Computed values

C12H9BrCl2N2O4 (No. 2) was studied in r²SCAN+rVV10, where its ⟨V_Bader⟩(C) equals 8.6 Å³, its ⟨V_Bader⟩(H) equals 6.2 Å³, its ⟨V_Bader⟩(O) equals 16.1 Å³, its ⟨V_Bader⟩(N) equals 11.8 Å³, its ⟨V_Bader⟩(Br) equals 33.1 Å³ and its ⟨V_Bader⟩(Cl) equals 29.7 Å³. Within r²SCAN+U, NaFeZr2F11 (No. 12) is found to have a ⟨V_Bader⟩(Na) of 8.4 Å³, a ⟨V_Bader⟩(Fe) of 9.8 Å³, a ⟨V_Bader⟩(Zr) of 9.5 Å³ and a ⟨V_Bader⟩(F) of 15.9 Å³.